First-principles data

Calculations on the reaction Al* + F* + HCl(g) → AlCl* + HF(g) at a top Al atom (originally bonded to 5 F) on a-AlF3 (1.39 nm² cell) with ωB97M-V//r2SCAN+rVV10 (remark: not checked against measurements; one site of one small amorphous model) yield a reaction energy ΔE for taking up the ligand of 0.30 eV.
Calculations on the reaction Hf(C2H5)* + F* + Zn(C2H5)2(g) → Hf(C2H5)2* + ZnF(C2H5)(g) at a top Hf atom (originally bonded to 5 F and 1 O) on non-crystalline HfO2 with 6.7 F atoms per square nanometre (1.19 nm² cell) with rev-vdW-DF2//r2SCAN+rVV10 (remark: not checked against measurements; a state may be metastable; one patch of a glass that a learned potential made; the surface is metastable, as it has a lower form) yield a reaction energy ΔE for taking up the ligand of 1.37 eV.
With r2SCAN+rVV10, we obtain for the reaction Al(OCH3)2* + F* + Si(CH3)3(OCH3)(g) → Al(OCH3)3* + SiF(CH3)3(g) at a top Al atom (originally bonded to 3 F and 3 O) on fluorinated α-Al2O3(0001), with 10.2 F per nm² (in a rebuilt form of the surface, 1.37 nm² cell) (remark: not checked against measurements; the starting site has a lower form; the surface has many rebuilt forms, and lower ones may exist) a reaction energy ΔE for taking up the ligand of -0.44 eV.
With HSE06-D3(BJ)//r2SCAN+rVV10, we obtain for the reaction Zr(OiPr)* + F* + iPrOH(g) → Zr(OiPr)2* + HF(g) at a top Zr atom (originally bonded to 6 F) on β-ZrF4(100) (1.54 nm² cell) (remark: not checked against measurements; a state may be metastable) a reaction energy ΔE for taking up the ligand of 0.14 eV.
With HSE06-D3(BJ)//r2SCAN+rVV10, we obtain for the reaction Hf(Me2amd)* + F* + H(Me2amd)(g) → Hf(Me2amd)2* + HF(g) (Me2amd = N,N'-dimethylacetamidinate) at a top Hf atom (originally bonded to 6 F) on (100) surface of HfF4 (1.52 nm² cell) (remark: not checked against measurements; a state may be metastable) a reaction energy ΔE for taking up the ligand of 0.30 eV.
With ωB97M-V//r2SCAN+rVV10, we obtain for the reaction Al* + F* + Ga(NMe2)3(g) → Al(NMe2)* + GaF(NMe2)2(g) at a top Al atom (originally bonded to 4 F and 2 O) on amorphous AlOF (in a rebuilt form of the surface, 1.39 nm² cell) (remark: not checked against measurements; one site of one small amorphous model) a reaction energy ΔE for taking up the ligand of -0.01 eV.
Calculations on the reaction Hf(CH3)* + F* + CH4(g) → Hf(CH3)2* + HF(g) at a top Hf atom (originally bonded to 6 F) on a-HfF4 (1.39 nm² cell) with rev-vdW-DF2//r2SCAN+rVV10 (remark: not checked against measurements; one site of one small amorphous model) yield a reaction energy ΔE for taking up the ligand of 2.33 eV.